r2SCAN meta-GGA gives Co7NiSi16 [Fm-3m] a first moment of the normalized cobalt partial phonon density of states of 252 cm-1, a first moment of the normalized nickel partial phonon density of states of 232 cm-1 and a first moment of the normalized silicon partial phonon density of states of 319 cm-1.
HSE06+SOC gives n-type conduction in Ag1 In1 Te4 Zn2 [#121] a Seebeck coefficient at 600 K and a carrier concentration of 1e+18 cm⁻³ of -303 μV K⁻¹, a Seebeck coefficient at 600 K and a carrier concentration of 1e+19 cm⁻³ of -132 μV K⁻¹ and a Seebeck coefficient at 600 K and a carrier concentration of 1e+20 cm⁻³ of -59 μV K⁻¹.